Computed values

* monoclinic HfO₂, C at the O position (CO), on the O site with 4 Hf neighbours at a mean 2.20 Å, net spin 1 μB at charge +1 and 0 μB at charge 0, in a metastable form at charge +1: DD-r²SCAN (remark: one charge is never the lowest (negative U); the host also self-traps holes; such values missed their lab check) photon energy of vertical emission on hole capture at charge 0, if radiative 2.10 eV, vertical photoionization energy for hole emission from charge state +1 4.58 eV
* monoclinic Ga₂O₃, C at the O position (CO), on the O site with 3 Ga neighbours at a mean 1.87 Å, net spin 0 μB at charge 0 and 1 μB at charge -1: HISS (remark: the host also self-traps holes; such values missed their lab check) photon energy of vertical emission on hole capture at charge -1, if radiative 2.53 eV
* monoclinic ZrO₂ (P2₁/c, #14), Co at the Zr position (CoZr), net spin 4 μB at charge -1 and 3 μB at charge -2: HSE06 (remark: the host also self-traps holes; such energies were too low in their lab check) photon energy of vertical emission on hole capture at charge -2, if radiative 1.12 eV, vertical photoionization energy for hole emission from charge state -1 3.09 eV
* monoclinic ordered Hf₀.₅Zr₀.₅O₂ (Pc, #7), Zr vacancy defect (VZr), net spin 1 μB at charge -3 and 0 μB at charge -4, in a metastable form at charge -4: HISS (remark: one charge is never the lowest (negative U); the host also self-traps holes; such values missed their lab check) photon energy of vertical emission on hole capture at charge -4, if radiative 0.73 eV, vertical photoionization energy for hole emission from charge state -3 4.24 eV
* β-Si₃N₄, Rh at the Si position (RhSi), net spin 3 μB at charge -2 and 2 μB at charge -3, in a metastable form at charge -3: HISS (remark: one charge is never the lowest (negative U); such values missed their lab check) photon energy of vertical emission on electron capture at charge -2, if radiative 0.34 eV, vertical photoionization energy for electron emission from charge state -3 1.82 eV, photon energy of vertical emission on hole capture at charge -3, if radiative 4.81 eV, vertical photoionization energy for hole emission from charge state -2 6.29 eV
* zinc-blende Si₀.₅Ge₀.₅ (F4̄3m, #216), N at the Si position (NSi), an ordered alloy, net spin 1 μB at charge 0 and 0 μB at charge -1, in a metastable form at charge -1: DD-r²SCAN (remark: the same atoms are lower as another defect; such values missed their lab check) photon energy of vertical emission on electron capture at charge 0, if radiative 0.25 eV, vertical photoionization energy for electron emission from charge state -1 0.32 eV, photon energy of vertical emission on hole capture at charge -1, if radiative 0.78 eV, vertical photoionization energy for hole emission from charge state 0 0.85 eV
* diamond cubic Si, Mn interstitial (Mnᵢ), net spin 5 μB at charge +2 and 4 μB at charge +1: DD-r²SCAN (remark: such values missed their lab check) photon energy of vertical emission on electron capture at charge +2, if radiative 0.77 eV, vertical photoionization energy for electron emission from charge state +1 0.92 eV, photon energy of vertical emission on hole capture at charge +1, if radiative 0.23 eV, vertical photoionization energy for hole emission from charge state +2 0.38 eV
* diamond-cubic Ge, Ti interstitial (Tiᵢ), net spin 2 μB at charge +2 and 3 μB at charge +1: DD-r²SCAN (remark: such values missed their lab check) photon energy of vertical emission on electron capture at charge +2, if radiative 0.59 eV, vertical photoionization energy for hole emission from charge state +2 0.11 eV